Relaxed structures from a DFT study of these cases:
- ZrCl4 adsorbed on a full inhibitor layer of aniline (bound by aniline → C6H6N* + ½ H2; 4.5 per nm²) on bare TiN(100)
- the reaction [C6H6N]* + ZrCl4 → Cl* + [C6H6N]ZrCl3 at a full inhibitor layer of aniline (bound by aniline → C6H6N* + ½ H2; 4.5 per nm²) on bare TiN(100)
- the reaction ZrCl4 → ZrCl3* + Cl* at a full inhibitor layer of aniline (bound by aniline → C6H6N* + ½ H2; 4.5 per nm²) on bare TiN(100)
- ZrCl4 adsorbed on a full inhibitor layer of aniline (bound by aniline → C6H6N* + ½ H2; 4.5 per nm²), less one molecule per cell, on bare TiN(100)
- the reaction ZrCl4 → ZrCl3* + Cl* at a full inhibitor layer of aniline (bound by aniline → C6H6N* + ½ H2; 4.5 per nm²), less one molecule per cell, on bare TiN(100)
- the reaction [C6H6N]* + ZrCl4 → Cl* + [C6H6N]ZrCl3 at a full inhibitor layer of aniline (bound by aniline → C6H6N* + ½ H2; 4.5 per nm²), less one molecule per cell, on bare TiN(100)

They can include metastable forms and reference structures, such as a clean host or a free molecule. Learned potentials proposed many of the starting structures, and made any amorphous part.

A slab (C48Cl4H48N88Ti80Zr), relaxed in r2SCAN+rVV10 with the first 80 atoms held:
269
Lattice="13.3585 0 0 0 13.3585 0 0 0 30" pbc="T T F"
N 0 0 6
N 6.679 0 6
Ti 4.676 0.668 6
Ti 11.355 0.668 6
N 2.672 1.336 6
N 9.351 1.336 6
Ti 0.668 2.004 6
Ti 7.347 2.004 6
N 5.343 2.672 6
N 12.023 2.672 6
Ti 3.34 3.34 6
Ti 10.019 3.34 6
N 1.336 4.008 6
N 8.015 4.008 6
Ti 6.011 4.676 6
Ti 12.691 4.676 6
N 4.008 5.343 6
N 10.687 5.343 6
Ti 2.004 6.011 6
Ti 8.683 6.011 6
N 0 6.679 6
N 6.679 6.679 6
Ti 4.676 7.347 6
Ti 11.355 7.347 6
N 2.672 8.015 6
N 9.351 8.015 6
Ti 0.668 8.683 6
Ti 7.347 8.683 6
N 5.343 9.351 6
N 12.023 9.351 6
Ti 3.34 10.019 6
Ti 10.019 10.019 6
N 1.336 10.687 6
N 8.015 10.687 6
Ti 6.011 11.355 6
Ti 12.691 11.355 6
N 4.008 12.023 6
N 10.687 12.023 6
Ti 2.004 12.691 6
Ti 8.683 12.691 6
Ti 0 0 8.112
Ti 6.679 0 8.112
N 4.676 0.668 8.112
N 11.355 0.668 8.112
Ti 2.672 1.336 8.112
Ti 9.351 1.336 8.112
N 0.668 2.004 8.112
N 7.347 2.004 8.112
Ti 5.343 2.672 8.112
Ti 12.023 2.672 8.112
N 3.34 3.34 8.112
N 10.019 3.34 8.112
Ti 1.336 4.008 8.112
Ti 8.015 4.008 8.112
N 6.011 4.676 8.112
N 12.691 4.676 8.112
Ti 4.008 5.343 8.112
Ti 10.687 5.343 8.112
N 2.004 6.011 8.112
N 8.683 6.011 8.112
Ti 0 6.679 8.112
Ti 6.679 6.679 8.112
N 4.676 7.347 8.112
N 11.355 7.347 8.112
Ti 2.672 8.015 8.112
Ti 9.351 8.015 8.112
N 0.668 8.683 8.112
N 7.347 8.683 8.112
Ti 5.343 9.351 8.112
Ti 12.023 9.351 8.112
N 3.34 10.019 8.112
N 10.019 10.019 8.112
Ti 1.336 10.687 8.112
Ti 8.015 10.687 8.112
N 6.011 11.355 8.112
N 12.691 11.355 8.112
Ti 4.008 12.023 8.112
Ti 10.687 12.023 8.112
N 2.004 12.691 8.112
N 8.683 12.691 8.112
Ti 4.707 0.669 10.23
Ti 11.378 0.665 10.233
N 2.677 1.329 10.232
Ti 0.662 2.014 10.237
N 12.023 2.678 10.237
Ti 3.33 3.349 10.229
Ti 10.011 3.351 10.211
Ti 6.023 4.672 10.25
Ti 12.724 4.683 10.247
N 3.999 5.344 10.246
N 10.684 5.341 10.249
Ti 1.955 5.998 10.233
Ti 8.648 6.009 10.237
Ti 4.699 7.327 10.218
Ti 11.391 7.314 10.225
N 2.677 8.004 10.237
N 9.364 8.007 10.237
Ti 0.67 8.678 10.232
Ti 7.355 8.691 10.215
N 5.338 9.356 10.235
N 12.018 9.351 10.238
Ti 3.309 10.028 10.217
Ti 9.994 10.029 10.214
N 1.339 10.678 10.25
N 8.024 10.686 10.246
Ti 6.06 11.368 10.221
Ti 12.737 11.363 10.22
N 4.01 12.024 10.246
N 10.688 12.025 10.247
Ti 1.963 12.681 10.214
Ti 8.647 12.693 10.225
N -0.001 0.007 10.252
N 6.678 0.004 10.261
N 9.353 1.336 10.25
Ti 7.333 1.995 10.261
N 5.339 2.675 10.266
N 1.341 4 10.26
N 8.008 4.001 10.266
N 0 6.68 10.271
N 6.677 6.683 10.258
Ti 2.662 1.34 12.215
N 10.026 3.337 12.22
Ti 4.018 5.345 12.241
Ti 2.671 8.016 12.221
Ti 9.354 8.009 12.22
Ti 5.352 9.347 12.214
Ti 12.031 9.344 12.215
Ti 3.995 12.019 12.231
Ti 10.683 12.028 12.232
N 4.645 0.655 12.325
N 11.348 0.652 12.306
Ti 9.345 1.382 12.275
N 0.678 2.005 12.338
Ti 12.033 2.66 12.285
N 3.35 3.331 12.315
N 12.712 4.695 12.324
Ti 10.659 5.318 12.28
N 11.331 7.343 12.342
N 4.644 7.351 12.324
N 0.668 8.681 12.328
N 7.366 8.702 12.29
N 3.362 10.003 12.33
N 10.05 10.005 12.327
N 6.008 11.343 12.31
N 12.68 11.346 12.323
N 2.019 12.693 12.311
N 8.703 12.697 12.326
N 7.343 1.996 12.37
Ti 5.351 2.652 12.355
Ti 7.962 4.048 12.358
N 5.996 4.698 12.37
N 2.008 6.013 12.352
N 8.682 6.019 12.355
Ti 6.658 6.707 12.469
Ti 1.373 10.677 12.521
Ti 8.065 10.661 12.522
Ti 6.656 13.307 12.524
Ti 13.34 13.328 12.499
Ti 1.386 4.002 12.561
Ti 13.313 6.655 12.639
H 2.658 1.538 14.356
N 6.629 7.186 14.447
N 13.348 0.035 14.473
H 0.439 7.768 14.46
H 2.474 8.338 14.524
N 8.139 10.725 14.463
N 1.439 10.799 14.462
H 5.129 10.893 14.48
N 6.509 13.231 14.492
N 1.535 3.991 14.553
N 13.277 6.89 14.592
H 7.185 8.015 14.632
H 9.499 8.405 14.622
C 11.726 2.694 14.738
H 12.417 4.7 14.719
H 5.046 5.089 14.701
H 11.813 11.22 14.658
H 7.756 11.643 14.702
H 1.104 11.736 14.704
H 0.652 0.755 14.761
H 6.845 0.775 14.818
C 10.592 1.862 14.834
H 12.724 2.293 14.831
C 9.336 2.412 14.836
C 11.547 4.075 14.758
C 10.288 4.657 14.834
H 10.708 0.793 14.941
C 9.146 3.825 14.864
N 7.875 4.308 14.905
H 1.29 4.913 14.919
H 7.894 5.334 14.9
H 8.469 1.779 14.952
Cl 5.305 2.615 14.97
H 10.18 5.727 14.995
C 2.351 1.829 15.356
C 5.162 11.406 15.435
C 5.899 6.877 15.546
C 2.213 8.757 15.495
C 5.831 12.638 15.543
C 1.835 3.118 15.577
C 5.126 5.7 15.592
C 9.103 8.783 15.567
C 8.428 10.017 15.598
C 1.712 10.065 15.579
C 11.822 11.84 15.551
C 12.628 12.99 15.578
H 12.574 9.143 15.764
C 12.797 7.008 15.909
H 3.05 13.323 16.141
C 2.629 0.936 16.38
C 12.512 8.282 16.422
H 12.915 4.926 16.479
H 2.735 6.96 16.506
H 4.185 9.812 16.461
C 2.394 7.979 16.622
C 4.645 10.783 16.562
H 9.871 7.125 16.687
C 5.908 7.694 16.702
C 9.344 8.069 16.729
H 6.453 8.628 16.675
H 10.557 10.531 16.653
C 11.126 11.445 16.683
C 12.684 0.367 16.778
H 13.29 1.263 16.82
H 3.869 4.422 16.775
C 4.481 5.316 16.772
C 12.69 5.928 16.799
C 5.875 13.227 16.818
H 6.397 0.802 16.94
C 1.662 3.471 16.937
Zr 6.68 3.767 16.854
C 8.065 10.523 16.863
C 1.482 10.586 16.87
H 7.589 11.492 16.923
H 1.112 11.602 16.967
H 1.346 4.478 17.179
Cl 8.329 2.174 17.556
C 2.398 1.296 17.698
C 12.21 8.471 17.759
C 4.728 11.372 17.818
C 4.598 6.082 17.927
C 5.278 7.3 17.859
C 2.15 8.502 17.885
C 11.174 12.19 17.855
C 5.335 12.615 17.932
C 11.96 13.337 17.891
C 1.93 2.58 17.963
Cl 7.899 5.433 17.994
C 8.95 8.572 17.964
C 1.707 9.817 17.995
C 8.324 9.811 18.02
C 12.342 6.117 18.13
H 12.04 9.477 18.121
H 2.619 0.605 18.501
Cl 5.272 2.835 18.573
C 12.122 7.392 18.628
H 5.34 7.937 18.734
H 4.318 10.865 18.682
H 10.607 11.875 18.722
H 12.01 0.58 18.791
H 12.271 5.251 18.779
H 4.147 5.739 18.849
H 2.288 7.888 18.767
H 9.142 8.002 18.862
H 5.409 13.119 18.89
H 1.791 2.904 18.988
H 1.512 10.244 18.973
H 8.025 10.232 18.975
H 11.881 7.544 19.673

A slab (C42ClH42N87Ti80), relaxed in r2SCAN+rVV10 with the first 80 atoms held:
252
Lattice="13.3585 0 0 0 13.3585 0 0 0 30" pbc="T T F"
N 0 0 6
N 6.679 0 6
Ti 4.676 0.668 6
Ti 11.355 0.668 6
N 2.672 1.336 6
N 9.351 1.336 6
Ti 0.668 2.004 6
Ti 7.347 2.004 6
N 5.343 2.672 6
N 12.023 2.672 6
Ti 3.34 3.34 6
Ti 10.019 3.34 6
N 1.336 4.008 6
N 8.015 4.008 6
Ti 6.011 4.676 6
Ti 12.691 4.676 6
N 4.008 5.343 6
N 10.687 5.343 6
Ti 2.004 6.011 6
Ti 8.683 6.011 6
N 0 6.679 6
N 6.679 6.679 6
Ti 4.676 7.347 6
Ti 11.355 7.347 6
N 2.672 8.015 6
N 9.351 8.015 6
Ti 0.668 8.683 6
Ti 7.347 8.683 6
N 5.343 9.351 6
N 12.023 9.351 6
Ti 3.34 10.019 6
Ti 10.019 10.019 6
N 1.336 10.687 6
N 8.015 10.687 6
Ti 6.011 11.355 6
Ti 12.691 11.355 6
N 4.008 12.023 6
N 10.687 12.023 6
Ti 2.004 12.691 6
Ti 8.683 12.691 6
Ti 0 0 8.112
Ti 6.679 0 8.112
N 4.676 0.668 8.112
N 11.355 0.668 8.112
Ti 2.672 1.336 8.112
Ti 9.351 1.336 8.112
N 0.668 2.004 8.112
N 7.347 2.004 8.112
Ti 5.343 2.672 8.112
Ti 12.023 2.672 8.112
N 3.34 3.34 8.112
N 10.019 3.34 8.112
Ti 1.336 4.008 8.112
Ti 8.015 4.008 8.112
N 6.011 4.676 8.112
N 12.691 4.676 8.112
Ti 4.008 5.343 8.112
Ti 10.687 5.343 8.112
N 2.004 6.011 8.112
N 8.683 6.011 8.112
Ti 0 6.679 8.112
Ti 6.679 6.679 8.112
N 4.676 7.347 8.112
N 11.355 7.347 8.112
Ti 2.672 8.015 8.112
Ti 9.351 8.015 8.112
N 0.668 8.683 8.112
N 7.347 8.683 8.112
Ti 5.343 9.351 8.112
Ti 12.023 9.351 8.112
N 3.34 10.019 8.112
N 10.019 10.019 8.112
Ti 1.336 10.687 8.112
Ti 8.015 10.687 8.112
N 6.011 11.355 8.112
N 12.691 11.355 8.112
Ti 4.008 12.023 8.112
Ti 10.687 12.023 8.112
N 2.004 12.691 8.112
N 8.683 12.691 8.112
Ti 11.378 0.644 10.211
Ti 4.695 0.675 10.234
N 9.352 1.333 10.247
Ti 0.677 2.01 10.224
Ti 7.316 1.978 10.224
N 12.024 2.676 10.232
Ti 3.342 3.344 10.236
Ti 10.019 3.352 10.237
N 8.014 4.002 10.244
Ti 6.015 4.677 10.225
Ti 12.725 4.697 10.219
N 4.001 5.345 10.248
N 10.681 5.346 10.242
Ti 1.97 6.002 10.229
Ti 8.645 6.035 10.223
N 6.678 6.681 10.249
Ti 4.708 7.327 10.225
Ti 11.376 7.328 10.226
N 2.68 8.008 10.243
N 9.358 8.015 10.242
Ti 0.672 8.684 10.233
Ti 7.351 8.681 10.226
N 5.337 9.36 10.241
N 12.016 9.354 10.241
Ti 3.308 10.034 10.228
Ti 9.989 10.029 10.229
Ti 6.052 11.374 10.225
Ti 12.733 11.359 10.224
Ti 1.97 12.682 10.225
Ti 8.652 12.682 10.221
N 0 0.006 10.25
N 6.676 0 10.258
N 2.678 1.33 10.254
N 5.339 2.675 10.27
N 1.345 4.003 10.252
N 0.001 6.689 10.259
N 1.339 10.681 10.255
N 8.017 10.682 10.252
N 4.008 12.028 10.251
N 10.688 12.018 10.254
Ti 9.361 1.349 12.231
Ti 12.021 2.664 12.213
Ti 8.015 4.02 12.239
Ti 10.676 5.343 12.243
Ti 2.664 8.028 12.224
Ti 5.355 9.344 12.221
Ti 12.031 9.344 12.223
Ti 3.994 12.023 12.241
N 4.656 0.662 12.337
N 11.331 0.675 12.288
Ti 2.662 1.351 12.269
N 0.668 1.998 12.295
N 7.373 1.997 12.317
N 3.347 3.344 12.322
N 6.012 4.689 12.282
N 12.686 4.681 12.301
Ti 4.018 5.338 12.267
N 2.015 6.021 12.342
N 11.332 7.349 12.336
N 4.671 7.364 12.328
Ti 9.336 8.01 12.254
N 0.67 8.68 12.346
N 7.342 8.671 12.311
N 10.039 10.017 12.337
N 5.998 11.355 12.323
N 12.681 11.353 12.315
Ti 10.684 12.025 12.266
N 2.007 12.697 12.334
N 8.707 12.69 12.327
Ti 5.365 2.665 12.448
N 10.022 3.337 12.392
N 8.686 6.01 12.356
N 3.354 10.015 12.361
Ti 1.345 4.007 12.502
Ti 13.333 6.674 12.509
Ti 1.352 10.677 12.548
Ti 8.04 10.671 12.511
Ti 6.672 13.326 12.515
Ti 13.349 13.349 12.459
Ti 6.662 6.677 12.564
H 11.507 4.703 14.257
H 3.957 6.461 14.347
N 13.109 0.145 14.43
H 3.144 2.036 14.39
N 1.2 3.862 14.448
H 9.835 8.692 14.383
N 6.673 0.017 14.485
N 6.627 6.556 14.517
N 13.249 6.735 14.514
N 7.931 10.555 14.451
N 1.255 10.801 14.495
H 4.998 11.279 14.638
H 7.22 0.837 14.741
Cl 5.582 2.855 14.739
H 0.818 11.711 14.695
H 0.214 0.987 14.763
H 0.626 4.61 14.827
H 2.772 8.605 14.805
H 7.443 11.364 14.829
H 7.532 6.744 14.944
H 0.532 7.419 14.915
H 11.984 11.169 14.951
C 11.917 13.314 15.099
C 2.392 1.881 15.164
C 11.556 5.14 15.249
C 4.379 5.915 15.189
C 9.151 8.617 15.231
C 11.399 12.02 15.287
C 1.428 2.884 15.379
C 5.76 6.008 15.435
C 8.174 9.615 15.41
H 11.578 2.045 15.491
C 12.497 6.163 15.507
C 11.184 1.041 15.621
C 5.102 11.853 15.557
C 5.963 12.967 15.585
C 2.281 8.958 15.712
C 1.482 10.117 15.657
H 3.332 0.11 15.893
H 2.469 5.272 15.88
H 10.082 3.794 16.007
C 2.572 0.855 16.079
C 3.528 5.295 16.094
H 10.203 6.97 16.077
C 10.269 11.824 16.074
C 9.431 7.703 16.237
C 10.022 0.83 16.349
C 10.803 4.563 16.264
H 9.963 10.814 16.302
C 0.701 2.843 16.586
C 9.564 12.896 16.598
C 6.234 5.485 16.653
C 7.514 9.659 16.656
H 3.844 10.532 16.671
C 4.467 11.414 16.713
C 6.11 0.281 16.819
H 9.485 1.681 16.758
H 13.336 3.624 16.79
H 6.78 10.435 16.828
H 6.74 1.163 16.853
H 7.296 5.551 16.865
C 12.653 6.549 16.859
H 3.237 7.497 16.945
C 2.573 8.349 16.926
C 0.949 10.596 16.874
H 0.333 11.489 16.852
H 0.007 7.331 17.099
C 1.807 0.796 17.237
H 8.679 12.727 17.199
C 4.018 4.745 17.268
C 8.756 7.749 17.449
C 0.885 1.809 17.49
C 5.38 4.858 17.542
C 10.977 4.956 17.584
C 7.798 8.74 17.648
C 11.917 5.95 17.865
C 4.641 12.077 17.92
H 1.953 13.345 17.94
H 3.35 4.238 17.953
C 5.461 13.203 17.958
C 2.047 8.843 18.115
C 1.225 9.967 18.074
H 8.988 7.033 18.227
H 0.294 1.794 18.4
H 10.399 4.499 18.378
H 5.783 4.432 18.455
H 7.266 8.802 18.591
H 4.14 11.721 18.812
H 5.593 0.391 18.885
H 12.071 6.273 18.888
H 0.802 10.365 18.99
H 2.283 8.36 19.055

A molecule (C6Cl3H6NZr), relaxed in r2SCAN+rVV10:
17
C6Cl3H6NZr
N -1.14 0.103 1.093
C -0.173 -0.328 0.179
C 0.109 -1.688 0.02
C 1.072 -2.102 -0.888
C 1.77 -1.174 -1.65
C 1.492 0.18 -1.496
C 0.531 0.604 -0.592
H -1.577 -0.682 1.57
H -0.432 -2.418 0.613
H 1.277 -3.16 -0.998
H 2.521 -1.5 -2.358
H 2.027 0.915 -2.084
H 0.326 1.665 -0.488
Zr -1.8 1.93 1.646
Cl -3.43 1.534 3.278
Cl 0.052 3.133 2.431
Cl -2.625 2.989 -0.276

A slab (C42Cl4H42N87Ti80Zr), relaxed in r2SCAN+rVV10 with the first 80 atoms held:
256
Lattice="13.3585 0 0 0 13.3585 0 0 0 25" pbc="T T F"
N 0 0 6
N 6.679 0 6
Ti 4.676 0.668 6
Ti 11.355 0.668 6
N 2.672 1.336 6
N 9.351 1.336 6
Ti 0.668 2.004 6
Ti 7.347 2.004 6
N 5.343 2.672 6
N 12.023 2.672 6
Ti 3.34 3.34 6
Ti 10.019 3.34 6
N 1.336 4.008 6
N 8.015 4.008 6
Ti 6.011 4.676 6
Ti 12.691 4.676 6
N 4.008 5.343 6
N 10.687 5.343 6
Ti 2.004 6.011 6
Ti 8.683 6.011 6
N 0 6.679 6
N 6.679 6.679 6
Ti 4.676 7.347 6
Ti 11.355 7.347 6
N 2.672 8.015 6
N 9.351 8.015 6
Ti 0.668 8.683 6
Ti 7.347 8.683 6
N 5.343 9.351 6
N 12.023 9.351 6
Ti 3.34 10.019 6
Ti 10.019 10.019 6
N 1.336 10.687 6
N 8.015 10.687 6
Ti 6.011 11.355 6
Ti 12.691 11.355 6
N 4.008 12.023 6
N 10.687 12.023 6
Ti 2.004 12.691 6
Ti 8.683 12.691 6
Ti 0 0 8.112
Ti 6.679 0 8.112
N 4.676 0.668 8.112
N 11.355 0.668 8.112
Ti 2.672 1.336 8.112
Ti 9.351 1.336 8.112
N 0.668 2.004 8.112
N 7.347 2.004 8.112
Ti 5.343 2.672 8.112
Ti 12.023 2.672 8.112
N 3.34 3.34 8.112
N 10.019 3.34 8.112
Ti 1.336 4.008 8.112
Ti 8.015 4.008 8.112
N 6.011 4.676 8.112
N 12.691 4.676 8.112
Ti 4.008 5.343 8.112
Ti 10.687 5.343 8.112
N 2.004 6.011 8.112
N 8.683 6.011 8.112
Ti 0 6.679 8.112
Ti 6.679 6.679 8.112
N 4.676 7.347 8.112
N 11.355 7.347 8.112
Ti 2.672 8.015 8.112
Ti 9.351 8.015 8.112
N 0.668 8.683 8.112
N 7.347 8.683 8.112
Ti 5.343 9.351 8.112
Ti 12.023 9.351 8.112
N 3.34 10.019 8.112
N 10.019 10.019 8.112
Ti 1.336 10.687 8.112
Ti 8.015 10.687 8.112
N 6.011 11.355 8.112
N 12.691 11.355 8.112
Ti 4.008 12.023 8.112
Ti 10.687 12.023 8.112
N 2.004 12.691 8.112
N 8.683 12.691 8.112
N 13.356 0.003 10.241
Ti 11.345 0.641 10.231
Ti 4.684 0.66 10.223
N 2.675 1.331 10.245
N 9.353 1.331 10.242
Ti 0.687 2.031 10.211
Ti 7.356 1.996 10.229
N 5.341 2.679 10.238
N 12.016 2.674 10.242
Ti 3.316 3.347 10.225
Ti 9.988 3.356 10.224
Ti 6.059 4.692 10.231
Ti 12.722 4.692 10.215
N 4.008 5.344 10.245
N 10.688 5.347 10.248
Ti 1.963 6.008 10.222
Ti 8.648 5.998 10.223
Ti 4.699 7.334 10.22
Ti 11.389 7.343 10.233
N 2.673 8.009 10.24
N 9.36 8.013 10.244
Ti 0.658 8.689 10.24
Ti 7.348 8.673 10.235
N 5.339 9.358 10.239
Ti 3.311 10.029 10.219
Ti 10.018 10.049 10.244
N 8.019 10.678 10.248
Ti 12.71 11.328 10.23
Ti 6.041 11.372 10.233
N 4.01 12.023 10.242
Ti 1.991 12.68 10.221
Ti 8.661 12.68 10.232
N 6.677 0.006 10.255
N 1.337 4.012 10.252
N 8.017 4 10.257
N 0.001 6.687 10.259
N 6.68 6.684 10.26
N 12.016 9.35 10.255
N 1.335 10.683 10.252
N 10.689 12.021 10.267
Ti 9.358 1.331 12.239
Ti 5.35 2.664 12.215
Ti 12.033 2.663 12.22
Ti 10.688 5.333 12.248
Ti 4.003 5.353 12.235
Ti 2.658 8.027 12.233
Ti 9.35 8.02 12.217
Ti 5.351 9.341 12.22
Ti 4 12.032 12.238
Ti 13.35 13.355 12.228
N 4.648 0.673 12.331
Ti 2.652 1.345 12.276
N 0.656 1.988 12.296
N 7.35 1.994 12.315
N 3.362 3.344 12.334
N 10.033 3.335 12.345
N 6.012 4.674 12.331
N 12.669 4.668 12.313
N 2.019 6.018 12.34
N 8.699 6.016 12.339
N 11.346 7.342 12.324
N 4.649 7.353 12.324
N 0.681 8.687 12.332
Ti 12.025 9.359 12.327
N 3.357 10.021 12.325
N 10.02 10.005 12.345
N 5.996 11.36 12.332
N 12.701 11.364 12.325
N 1.999 12.704 12.331
N 8.693 12.704 12.313
N 11.363 0.686 12.359
N 7.349 8.678 12.357
Ti 8.028 10.675 12.398
Ti 10.696 12.027 12.35
Ti 6.649 0.004 12.487
Ti 1.362 4.002 12.482
Ti 8.04 3.987 12.538
Ti 6.657 6.67 12.495
Ti 13.344 6.665 12.517
Ti 1.361 10.697 12.525
H 3.087 8.633 14.33
H 3.202 1.959 14.433
N 1.236 3.774 14.434
H 4.872 4.672 14.381
H 10.74 6.334 14.402
N 8.007 10.929 14.444
N 6.596 0.193 14.488
N 7.96 3.919 14.503
N 0.045 6.563 14.484
N 6.531 6.79 14.51
N 1.418 10.752 14.49
H 7.759 11.921 14.531
H 9.885 2.032 14.593
H 5.356 11.178 14.655
H 7.07 1.051 14.762
H 0.564 4.431 14.819
H 7.347 4.675 14.797
H 0.967 6.791 14.852
H 7.059 7.583 14.858
Cl 11.908 9.19 14.924
H 0.923 11.555 14.872
C 2.32 1.683 15.02
H 8.906 8.451 14.992
Cl 10.968 12.223 14.959
C 1.286 2.634 15.184
C 11.201 5.954 15.312
C 2.585 8.767 15.287
C 4.953 5.131 15.362
C 9.352 2.201 15.529
C 12.589 6.118 15.492
C 5.826 6.227 15.545
C 1.78 9.904 15.498
C 5.275 11.789 15.548
C 8.351 3.186 15.596
C 8.331 10.456 15.621
C 5.877 13.064 15.562
H 3.193 13.205 15.702
C 2.372 0.542 15.817
C 8.764 9.108 15.844
C 0.291 2.36 16.144
H 3.505 7.032 16.114
H 3.614 3.714 16.241
H 9.328 5.41 16.17
H 12.835 3.066 16.268
C 10.394 5.496 16.341
C 2.905 7.905 16.324
C 4.276 4.553 16.428
H 10.57 0.804 16.587
H 8.226 12.379 16.636
C 9.774 1.53 16.669
H 4.245 10.277 16.658
C 4.672 11.272 16.688
C 1.404 0.315 16.784
C 5.784 0.452 16.753
H 6.225 1.443 16.782
C 13.116 5.794 16.76
C 1.356 10.138 16.82
Zr 10.839 10.37 16.813
C 8.389 11.317 16.778
C 0.36 1.229 16.934
C 7.785 3.444 16.866
H 7.013 4.199 16.949
H 0.822 5.927 16.929
C 5.966 6.707 16.867
H 6.6 7.569 17.043
H 0.721 10.995 17.013
C 8.983 8.619 17.127
H 9.312 7.594 17.253
H 1.483 12.818 17.439
C 10.934 5.16 17.577
C 2.483 8.167 17.622
H 12.952 1.056 17.68
C 4.445 5.033 17.722
C 12.304 5.32 17.774
C 9.203 1.794 17.909
C 5.299 6.117 17.926
C 1.717 9.302 17.86
C 4.609 12.016 17.861
C 5.161 13.296 17.876
C 8.204 2.762 17.993
C 8.575 10.814 18.057
Cl 11.924 8.747 18.202
C 8.9 9.464 18.251
Cl 11.556 12.121 18.283
H 10.297 4.782 18.367
H 2.747 7.493 18.427
H 3.92 4.575 18.551
H 12.745 5.075 18.734
H 4.128 11.607 18.741
H 5.105 0.544 18.774
H 9.55 1.267 18.79
H 7.744 2.991 18.949
H 5.437 6.518 18.924
H 1.364 9.523 18.86
H 8.565 11.497 18.897
H 9.122 9.08 19.235
